Simulation summary

Within DFT-r2SCAN, Zn at the Cu position in infinite-layer SrCuO₂ (space group No. 123) (substitution level 1/8) is found to have a density of states within about 0.4 eV of the Fermi level of 0.149 states/eV per atom. Y₈S₇ (space group No. 139) was studied in r2SCAN+rVV10, where its theoretical gap between filled and empty levels equals 0.000 eV. Zr at the Nb position in TaNb₂Mo₅ (space group No. 139) (substitution level 1/8) was studied in DFT-r2SCAN, where its substitution energy equals 0.52 eV. The (100) face of TaPt (space group No. 51) (16.1 Å thick film) was studied in DFT-PBEsol, where its surface energy equals 2.48 J/m2. Within DFT-r2SCAN, La at the Ba position in BaO (space group No. 136) (substitution level 1/16) (remark: doubtful) is found to have a substitution energy of -1.17 eV. A neutral Hg antisite on the Cd site in ordered Cd₀.₂₅Hg₀.₅Zn₀.₂₅Te (space group No. 111) (supercell of 32 atoms) was studied in DFT-HSE06, where its theoretical widest gap near the Fermi level equals 0.776 eV and its theoretical gap between filled and empty levels equals 0.776 eV. AgZn₃InS₅ (space group No. 1) was studied in DFT-HSE06, where its theoretical widest gap near the Fermi level equals 2.401 eV and its theoretical gap between filled and empty levels equals 2.401 eV. Within BLYP+SOC, the (010) face of Rh₄NiZn (space group No. 12) (3.9 Å thick film) (remark: doubtful: it includes the strain energy of another functional's geometry) is found to have a surface energy of 1.57 J/m2. Within DFT (LDA), LiCaSb (space group No. 62) is found to have a theoretical band gap of 0.42 eV. Within OFR2, Co at the Si position in BaZnAlSi₂ (space group No. 119) (dopant: Co, 25%) is found to have a density of states within about 0.4 eV of the Fermi level of 0.465 states/eV per atom. Within DFT-r2SCAN, Mo substituting for Cr in Cr2Pt9Cu (space group P4/mmm) (1 in 8) is found to have a density of states within about 0.4 eV of the Fermi level of 0.982 states/eV per atom, a spin polarisation near the Fermi level of 31.41 %, a net spin moment of the cell of 21.9 μB and a largest spin moment on one atom of 3.200 μB. A neutral missing Ta atom (8-fold site) in Ta₅Si₃N (space group No. 193) (supercell of 36 atoms) was studied in DFT-r2SCAN, where its density of states within about 0.4 eV of the Fermi level equals 0.372 states/eV per atom.